We ran B3LYP-D4/C-PCM on Si–F bond cleavage in Si(OH)₃-F by OH⁻ in aqueous solution (associative pathway, 4 additional explicit waters, etchant concentration 1 mol/L) (remark: this method missed its lab check) and found that its Gibbs energy rise at 25 °C (between the two points that set ωB97M-V's barrier) is 59.6 kJ/mol.
We ran B3LYP-D4/C-PCM on the aqueous-phase Si-O bond breaking of the silylated oxide or low-k film cluster model SiH(CH₃)₂-OSiH₃ by H₃PO₄ (direct reaction in 1 M etchant without forming an adduct, 3 extra explicit solvent waters) (remark: this method missed its lab check) and found that its Gibbs energy rise at 25 °C (between the two points that set ωB97M-V's barrier) is 96.3 kJ/mol.
When the aqueous reaction between HF and SiH(OH)₂-H that breaks the Si–H bond (associative pathway, 3 additional explicit waters, etchant concentration 1 mol/L) is calculated with B3LYP-D4/C-PCM (remark: this method missed its lab check), the Gibbs energy rise at 25 °C (between the two points that set ωB97M-V's barrier) is 74.4 kJ/mol.
When the aqueous Zr(OH)₃-OZr(OH)₃ + F⁻ reaction (Zr–O cleavage, ZrO₂ cluster model) (with 4 extra explicit water molecules and 1 M etchant, route where the new group first attaches to the metal) is calculated with B3LYP-D4/C-PCM (remark: this method missed its lab check; the metal has fewer neighbors than in many solids, so may react far more easily than its film; the metal may hold too few waters; ωB97M-V's barriers on metals are below measured ones; forms with a further bridge, which can be much lower, were left out), the Gibbs energy rise at 25 °C (between the two points that set ωB97M-V's barrier) is 55.2 kJ/mol.
When Si-N bond breaking by H2O (HF-assisted, aqueous, Si3N4 cluster model Si(NHSiH₃)₂F-NHSiH₃) (associative pathway, 3 additional explicit waters, etchant concentration 1 mol/L) is calculated with B3LYP-D4/C-PCM (remark: this method missed its lab check; another of the molecules may react from a side branch more easily; ωB97M-V's Si-N barriers are far below those from measured etch rates), the Gibbs energy rise at 25 °C (between the two points that set ωB97M-V's barrier) is 68.0 kJ/mol.
We ran B3LYP-D4/C-PCM on Si-C bond scission in Si(OH)F₂-CH₃ (low-k SiCOH cluster model) by aqueous OH⁻ in the presence of N(CH₃)₄⁺ (associative route in 1 M pre-associated etchant with 3 extra explicit solvent waters) (remark: this method missed its lab check) and found that its Gibbs energy rise at 25 °C (between the two points that set ωB97M-V's barrier) is 154.0 kJ/mol.
When the aqueous cleavage of the Si-H bond of Si(SiH3)3-H (a cluster model of silicon) by water (no further explicit waters, etchant at 1 mol/L, direct path with no adduct) is calculated with B3LYP-D4/C-PCM (remark: this method missed its lab check), the Gibbs energy rise at 25 °C (between the two points that set ωB97M-V's barrier) is 201.1 kJ/mol.
We ran B3LYP-D4/C-PCM on Hf-O bond cleavage in the Hf(OH)₃-OZr(OH)₃ cluster model of doped or mixed HfO₂ by HCl in aqueous solution (3 more waters included explicitly, 1 mol dm⁻³ etchant with its components already associated, metal first takes up the new ligand) (remark: this method missed its lab check; the metal has fewer neighbors than in many solids, so may react far more easily than its film; the metal may hold too few waters; ωB97M-V's barriers on metals are below measured ones; forms with a further bridge, which can be much lower, were left out) and found that its Gibbs energy rise at 25 °C (between the two points that set ωB97M-V's barrier) is 48.7 kJ/mol.
We ran B3LYP-D4/C-PCM on HF-induced splitting of In(OH)₂(H₂O)-PH₂ (InP model cluster) at its In–P bond under aqueous conditions (1 extra explicit water, etchant concentration 1 mol dm⁻³, route on which the metal binds the new group first) (remark: this method missed its lab check; the metal has fewer neighbors than in many solids, so may react far more easily than its film; the metal may hold too few waters; ωB97M-V's barriers on metals are below measured ones) and found that its Gibbs energy rise at 25 °C (between the two points that set ωB97M-V's barrier) is 94.7 kJ/mol.
We ran B3LYP-D4/C-PCM on the wet-etch step in which aqueous F⁻ together with NH₄⁺ breaks the Ge-Si bond of GeH₂(OH)-SiH₃ (cluster model for SiGe) (associative route in 1 M pre-associated etchant with 3 extra explicit solvent waters) (remark: this method missed its lab check; ωB97M-V's barriers for Ge and SiGe are far above those from measured etch rates) and found that its Gibbs energy rise at 25 °C (between the two points that set ωB97M-V's barrier) is 142.3 kJ/mol.
We ran B3LYP-D4/C-PCM on the oxidation of the Ge–H bond in GeH₃-H by H₂SO₅ in aqueous solution (3 extra explicit H2O, preassociated etchant at 1 mol/L, concerted oxidation) (remark: this method missed its lab check; B3LYP-D4 and ωB97M-V disagree, so the saddle may be misplaced; ωB97M-V's barriers for Ge and SiGe are far above those from measured etch rates) and found that its Gibbs energy rise at 25 °C (between the two points that set ωB97M-V's barrier) is 92.3 kJ/mol.
When the aqueous cleavage of the Si-O bond of Si(OH)3-OSi(OH)2F (a cluster model of SiO2) by water (3 further explicit waters, in pure water, associative path) is calculated with B3LYP-D4/C-PCM (remark: this method missed its lab check), the Gibbs energy rise at 25 °C (between the two points that set ωB97M-V's barrier) is 89.7 kJ/mol.